First-principles data

| compound | symmetry | system | method | remark | result |
|---|---|---|---|---|---|
| baddeleyite-type HfO₂ | - | substitutional Nb on the Hf site neighboring an O monovacancy, O site type: 3 × Hf at mean 2.08 Å, spin polarization 1 μB at q = -2 and 2 μB at q = -3, metastable minimum used for q = -2 | HSE06 | a lower electronic state was found; the spin is unsure; the host also self-traps holes; such energies were too low in their lab check | vertical luminescence energy for valence-band hole capture, initial defect charge -3 4.54 eV |
| Cl⁻ + WH₂Cl₃⁺ ion-pair channel of gas-phase WH₂Cl₄ under electron impact | - | - | r2SCAN-D4//ωB97X-D3(BJ) | not checked against measurements | 0 K thermochemical threshold energy 7.41 eV |
| gas-phase dissociation GaCl2(OMe) → GaCl2 + OCH3 | - | - | CCSD(T)//ωB97X-D3(BJ) | not checked against measurements | bond dissociation energy at 0 K 3.81 eV |
| amorphous In-Zn-O with In:Zn = 1:1 | - | In atom (bonded to 6 O; 3.58 Å from the defect) at an O vacancy (charge 0; the missing O was bonded to 3 In; nearest metals In at 1.8 Å, In at 1.9 Å, In at 2.7 Å, Zn at 3.0 Å and Zn at 3.3 Å) | LAK on r2SCAN geometries | such values missed their lab check, which had only other elements; a learned potential made the glass | ¹¹⁵In NMR quadrupolar coupling parameter C_Q -174 MHz |
| 3C-SiC | - | Zn interstitial defect | HSE06 | a further charge may be stable; a lower state may be missing; this method missed its lab check | highest stable charge q 2 e; lowest thermodynamically stable charge state 0.00 e |
| HCl-adsorbed anatase TiO₂(101) (1.7 HCl/nm², initially bare) | - | removal of one surface atom as H2O(g), surface area of 1.16 nm² per cell | rev-vdW-DF2//r2SCAN+rVV10 | not checked against measurements; an upper bound | energy cost of removal at the easiest site found, with any ligands abstracted from the surface 1.81 eV |
| H-terminated In₀.₂₅Ga₀.₇₅N(0001) apart from the reaction site | - | reaction Mg(C5H5)2(g) + NH2* → NH(MgC5H5)* + C5H6(g) (exchange with a surface group; the two bonds swap partners) at a surface Ga atom, θ_H = 0.75 ML, neighbouring Ga site occupied by H, cell area 1.11 nm² | rev-vdW-DF2//r2SCAN+rVV10 | not checked against measurements; one random arrangement of the alloy | energy of the separated products relative to the separated reactants -0.01 eV; reaction energy from separated reactants to adsorbed products, before desorption -0.79 eV; desorption energy of the gaseous product 0.79 eV |
| amorphous SiO₂ film surface with an areal OH density of 4.1/nm² | - | reaction O-H* + SiPh(OMe)3 → O-SiPh(OMe)2* + MeOH (SiPh(OMe)3 = trimethoxy(phenyl)silane), A = 1.45 nm² per cell | HSE06-D3(BJ)//r2SCAN+rVV10 | r2SCAN+rVV10 missed its lab check on barriers; one patch of a glass that a learned potential made; the slab has a lower form | E_TS − E_IS, with the adsorbed state as initial state (IS) 1.48 eV; E_TS − E(separated reactants) -0.14 eV |
| CH₃CH₂CH* on Si-terminated NiSi₂(111) | - | - | RPBE//rev-vdW-DF2 | the same calculation in rev-vdW-DF2 missed its lab check | formation energy relative to CH₄(g) and H₂(g) 3.18 eV |
| fluorite-type PtAl₂ | No. 225 | single-crystalline, (111) top surface, I ∥ [101̄], specularity parameter p = 0 at all surfaces | r2SCAN + a Boltzmann size-effect model | not checked against measurements; its bulk resistivity comes from a calculation that missed its lab check | resistivity of a 5 nm wide square wire at 295 K 24.0 μΩ·cm; resistivity of a 10 nm wide square wire at 295 K 15.2 μΩ·cm; resistivity of a 20 nm wide square wire at 295 K 10.8 μΩ·cm |
| the reaction SiOC(CH3)(CHC(CH3)(O))* → acac* + Si* on Co(0001) | - | acac: acetylacetonate | RPBE//rev-vdW-DF2 | - | reaction barrier measured from the adsorbed reactant 0.83 eV |
| alpha-Al₂O₃ | No. 167 | substitutional Cl on the O site neighboring a H interstitial defect, lowest-energy configuration for each charge state | HSE06 | not checked against measurements | formation energy change ΔE_form at the VBM for defect charge +2 and a -1.5% hydrostatic change in cell volume 403 meV; formation energy change ΔE_form at the VBM for defect charge +2 and a +1.5% hydrostatic change in cell volume -398 meV; E_form(ε_biax = -2%) − E_form(ε_biax = 0), (001) plane, q = +2, E_F = E_V 786 meV; E_form(ε_biax = +2%) − E_form(ε_biax = 0), (001) plane, q = +2, E_F = E_V -334 meV; E_form(ε = -1%) − E_form(ε = 0), uniaxial σ ∥ [100], q = +2, E_F = E_V, lowest-energy orientation 116 meV; E_form(ε = +1%) − E_form(ε = 0), uniaxial σ ∥ [100], q = +2, E_F = E_V, lowest-energy orientation -98 meV |
| H₃PO₄-mediated hydrolytic cleavage of the Si–F bond of Si(OH)₃-F in water | - | 3 additional explicit water molecules, 1 M etchant, associative mechanism | ωB97M-V/SMD//B3LYP-D4 | this method missed its lab check | electronic energy of the entrance-channel complex relative to the separated-reactant asymptote -56.1 kJ mol⁻¹; E_el(TS1, Si-O formation) − E_el(separated reactants) -19.9 kJ mol⁻¹; electronic energy ΔE of the first intermediate (an adduct) with the separated reactants as zero -31.5 kJ mol⁻¹; electronic energy of the second saddle point (H transfer) relative to the separated-reactant asymptote -18.5 kJ mol⁻¹; INT2 (adduct) electronic energy relative to infinitely separated reactants -21.2 kJ mol⁻¹; electronic energy change from the separated reactants to the third transition state, in which the Si–F bond is cleaved and H is transferred 11.1 kJ mol⁻¹ |
| [Sr(H₂O)₉]²⁺ + C₅H₇O₂⁻ = [Sr(C₅H₇O₂)(H₂O)₆]⁺ + 3 H₂O (aqueous) | - | ligand, in any protonation state: acetylacetonate | r2SCAN-D4/SMD//B3LYP-D4 with 12 explicit outer waters | the same calculation in ωB97M-V/SMD missed its lab check; the method's mean absolute error on like measurements is 1.9 log units | lg K for complex formation at 25 °C 4.6 |
| Σ29 (423)[11-2] symmetric tilt grain boundary in rock-salt MgO | - | - | r2SCAN | not checked against measurements | ideal fracture energy referenced to plain, relaxed crystal surfaces 4.02 J/m²; bulk W_sep on the GB planes 6.43 J/m² |
| single Nb atom on free-standing ML 1H-WS₂ with one empty S column | - | - | RPBE on r2SCAN+rVV10 geometries | the same calculation in r2SCAN+rVV10 missed its lab check | E_ads at the most favorable site, referenced to the isolated atom, positive for binding 4.23 eV; penetration transition-state energy vs. free atom 0.23 eV; most favourable site energy, adatom on the perfect sheet taken as zero -2.64 eV; ΔE_TS for passing through the sheet (ref. adatom on pristine sheet) 1.82 eV |
| HF₂⁻-induced Si–O bond scission in Si(CH₃)₃–OSiH₃ (low-k OSG cluster model) in aqueous solution | - | 3 additional explicit water molecules, 1 M etchant, associative mechanism | PBE0-D3(BJ)/SMD//B3LYP-D4 | this method missed its lab check; the change with temperature is unreliable | log10(k_Eyring/s⁻¹) per bond at 80 °C with 1 mol/L etchant -2.3 |
| Al adatom on Al-terminated θ-CuAl2(211) | - | without reconstruction, thermodynamically most stable termination | PBEsol + transition-state theory with r2SCAN vibrations | the same calculation in r2SCAN missed its lab check on pure metals' adatoms; this ideal face wouldn't be stable in equilibrium | log10 of the defect diffusivity along [1̄11] in cm²/s at 300 °C -7.3; log10 surface mass diffusivity δD [cm³/s], stoichiometric crystal, [1̄11] direction, 100 °C -21.1; log10 surface mass diffusivity δD [cm³/s], stoichiometric crystal, [1̄11] direction, 300 °C -16.8; log10 surface mass diffusivity δD [cm³/s], stoichiometric crystal, [1̄11] direction, 400 °C -15.6 |
| the reaction CHCHCHCHCCHC* + O* → CHCCHCHCCHC* + OH* on Ru(10-11) | - | - | RPBE//rev-vdW-DF2 | - | activation energy relative to the separately adsorbed reactants 1.44 eV |
| cleavage of the CFCl–Cl bond in gas-phase CFCl₂ | - | - | PBE0-D3(BJ)//ωB97X-D3(BJ) | not checked against measurements | bond dissociation energy at 0 K 2.81 eV |
| gas-phase reaction Bi(CF3)3 → Bi(CF3)2 + CF3 | - | - | CCSD(T)//PBE0-D3(BJ) | not checked against measurements | bond-breaking enthalpy at 298 K 196.9 kJ mol⁻¹ |
| homogeneous gas reaction in which MoOCl₄ and AlH₃ swap ligands to yield MoH(O)Cl₃ and AlH₂Cl | - | - | transition-state theory with Eckart tunneling on ωB97M-V//ωB97X-D3(BJ) (ωB97X-V for some structures) | not checked against measurements; in ωB97M-V at 300 °C it's limited by collisions, so only an upper bound; overstated, as the saddle lies below the reactants | log10 per-collision reaction probability (HPL, 100 °C) 0.0; log10 per-collision reaction probability (HPL, 200 °C) 0.0; log10 per-collision reaction probability (HPL, 300 °C) 0.0; log10 per-collision reaction probability (HPL, 400 °C) 0.0 |
| NbReSi | No. 46 | r2SCAN-optimized geometry with lattice parameters c < a < b | r2SCAN | - | ρλ along the a axis at constant λ 32.5 ×10⁻¹⁶ Ω m²; resistivity–mean free path product for transport along b, constant-λ approximation 36.2 ×10⁻¹⁶ Ω m²; ρ₀λ product along c (constant mean free path approximation) 45.9 ×10⁻¹⁶ Ω m²; ρλ (constant λ, from direction-averaged σ) 37.4 ×10⁻¹⁶ Ω m² |
| 1T-HfS₂ | No. 164 | O interstitial defect | DD-RSH-CAM | a further charge may be stable; a lower state may be missing; this method missed its lab check | highest stable charge q 0.00 e; lowest thermodynamically stable charge state -2 e |
| electron-attachment-induced cleavage of vapor-phase SiF₂(OH)₂ into neutral SiF(OH)₂ and the atomic fluorine anion | - | - | CCSD(T)//ωB97X-D3(BJ) | not checked against measurements | 0 K thermochemical threshold energy 3.76 eV |
| low-density amorphous InGaZnO₄ (5.53 g/cm³) | - | In atom (bonded to 5 O at 2.06 to 2.23 Å), quenched structure 2, no defects | HSE06 on r2SCAN geometries | such values missed their lab check, which had only other elements; a learned potential made the glass | ¹¹⁵In NMR quadrupolar coupling parameter C_Q 314 MHz |
| gaseous AlF3(SMe2) | - | name: (dimethyl sulfide)trifluoroaluminium | ωB97M-V without VV10//ωB97X-D3(BJ) | - | μ 6.00 D |
| YPdSi | No. 59 | after r2SCAN structural relaxation, unit cell with a < c < b | LAK + Boltzmann transport with a constant mean free path | the same calculation in r2SCAN missed its lab check; so anisotropic that a polycrystal's value can lie far from the mean | apparent carrier density 1/(e·abs(⟨R_H⟩)) at 295 K 1.50 ×10²² cm⁻³; carrier Hall mobility normalised to a mean free path of 1 nm at 295 K 1.61 cm² V⁻¹ s⁻¹ |
| gas-phase reaction e + SbH₂Cl → SbH₂ + Cl⁺ + 2e | - | - | CCSD(T)//ωB97X-D3(BJ) | not checked against measurements | 0 K thermochemical threshold energy 16.08 eV |
| wurtzite-structure GaN containing 4.17 at.% strontium and 4.17 at.% silicon relative to total cations | - | unstressed, disorder represented by a single Ga₄₄Sr₂Si₂N₄₈ quasirandom cell | r2SCAN+rVV10 | - | mean Bader net atomic charge on gallium 1.66 e; mean Bader net atomic charge on strontium 1.44 e; mean Bader net atomic charge on silicon 3.14 e; mean Bader net atomic charge on nitrogen -1.71 e |
| the gas-phase oxidative addition NiCl2 + NH3 → NiH(NH2)Cl2 | - | - | ωB97X-V | spin-contaminated; a species has a lower, rearranged form | Ni Hirshfeld charge (product) 0.28 e |
| Si(111):H (1 H per topmost Si) | - | ordered monolayer of the alkene C14H12 (Si-H* + R-CH=CH2 → Si-CH2CH2R*, R = biphenyl-4-yl), 3.91 molecules/nm², 2 per cell | optB88-vdW on rev-vdW-DF2 geometries | this kind of calculation missed its lab check; such changes were mostly too negative | coating-induced work function change Δφ from the vacuum level shift under flat-band conditions -0.46 eV |